First-principles data

| compound | system | functional | shortest bond from adsorbate N to surface Ir [Å] | largest change in Si-N bond length on adsorption [Å] | largest change in C-N bond length on adsorption [Å] | largest change in Si-C bond length on adsorption [Å] |
|---|---|---|---|---|---|---|
| SiMe3(NMe2) adsorbed on bare Ir(111) | coverage 0.98 per nm², intact | r2SCAN+rVV10 | 2.31 | 0.111 | 0.036 | -0.022 |